DFT results

- F + Pb system (two neutral atoms in free space), head-on impact, CM-frame energies, lowest electronic state obtained: scalar-relativistic CCSD(T) (remark: not checked against measurements) distance of closest approach (at 300 eV) 0.746 Å, distance of closest approach (at 1000 eV) 0.524 Å, distance of closest approach (at 3000 eV) 0.3552 Å
- an isolated pair of neutral Be and Fe atoms, lowest electronic state found, head-on collision, by centre-of-mass energy: scalar-relativistic CCSD(T) (remark: not checked against measurements; less sure, as one determinant describes the pair poorly) distance of closest approach (at 3 eV) 1.419 Å